Calculated properties

1. Ca2CdO3 [Immm, no. 71]: r2SCAN meta-GGA formation energy from the elements -2.58 eV per atom
2. CrAl3 [I4/mmm, no. 139]: r2SCAN meta-GGA formation energy from the elements -0.21 eV per atom [expt.: CrAl3 (phase not stated): formation enthalpy -12 kcal/mol (298 K)]
3. Nb4Ru5Pt [C2/m, no. 12]: HSE06 hybrid DFT formation energy from the elements -0.47 eV per atom
4. Cs2ScCl5 [P4/mmm, no. 123]: MS0 formation energy from the elements -2.31 eV per atom
5. AgCu2Cl4 [P-42m]: DFT (PBEsol) formation energy from the elements -0.50 eV per atom
6. Co4AgSn5 [P4/mmm, no. 123]: r2SCAN meta-GGA (remark: doubtful) formation energy from the elements 0.26 eV per atom
7. ZrSe5 [Cmcm, no. 63]: DFT-LDA (remark: doubtful: it includes the strain energy of another functional's geometry) formation energy from the elements -0.71 eV per atom
8. Mg4LaAl3 [P4/mmm, no. 123]: r²SCAN+SOC formation energy from the elements -0.15 eV per atom
9. CsKOsO4 [I-4, no. 82]: DFT (PBEsol) formation energy from the elements -1.37 eV per atom
10. CaSiF6 [R-3]: r2SCAN meta-GGA formation energy from the elements -3.77 eV per atom [expt.: CaSiF6 (tetragonal): formation enthalpy -2824 kJ/mol (298.15 K)]
11. CsScS2 [P6_3/mmc, no. 194]: DFT-LDA formation energy from the elements -1.90 eV per atom
12. ZrTa6C7 [C2/m]: WC (remark: doubtful: it includes the strain energy of another functional's geometry) formation energy from the elements -0.78 eV per atom
13. HfZr2CrC4 [P-1, no. 2], ordered, space group P-1: r2SCAN meta-GGA formation energy from the elements -0.69 eV per atom
14. PdAuSn [F-43m, no. 216]: HSE06 hybrid DFT (remark: doubtful: it includes the strain energy of another functional's geometry) formation energy from the elements -0.18 eV per atom
15. Cu2CdSiSe4 [Pmn21]: DFT (PBEsol) formation energy from the elements -0.36 eV per atom
16. YbAg2P2 [P-3m1, no. 164]: DFT-LDA (remark: doubtful: it includes the strain energy of another functional's geometry) formation energy from the elements -0.42 eV per atom